PdGe2 (Fm-3m) | DFT-r2SCAN | colour CIELAB (L*) 83 | colour CIELAB (a*) -5 | colour CIELAB (b*) 1 | colour CIELAB (C*) 5
HfCr2Al4 (I4/mmm) | DFT-r2SCAN | colour CIELAB (L*) 75 | colour CIELAB (a*) 5 | colour CIELAB (b*) -2 | colour CIELAB (C*) 6
ZrBiSr2O6 (P2_1/c) | DFT-r2SCAN | colour CIELAB (L*) 54 | colour CIELAB (a*) -20 | colour CIELAB (b*) 25 | colour CIELAB (C*) 32
Rh5Th2Ge2 (P4/mmm) | DFT-r2SCAN | colour CIELAB (L*) 79 | colour CIELAB (a*) 1 | colour CIELAB (b*) 9 | colour CIELAB (C*) 9
Ta4GeP (P4/mcc) | DFT-r2SCAN | colour CIELAB (L*) 77 | colour CIELAB (a*) 1 | colour CIELAB (b*) 0.00 | colour CIELAB (C*) 1
Sc6Si2TeSe3 (C2/m) | DFT-r2SCAN | colour CIELAB (L*) 67 | colour CIELAB (a*) 4 | colour CIELAB (b*) 2 | colour CIELAB (C*) 4
Bi4Au3CuBa2 (P-4m2) | r2SCAN+rVV10 | colour CIELAB (L*) 76 | colour CIELAB (a*) 1 | colour CIELAB (b*) -1 | colour CIELAB (C*) 1
Sr2Pd3Si2 (C2/m) | DFT-r2SCAN | colour CIELAB (L*) 72 | colour CIELAB (a*) 2 | colour CIELAB (b*) 5 | colour CIELAB (C*) 6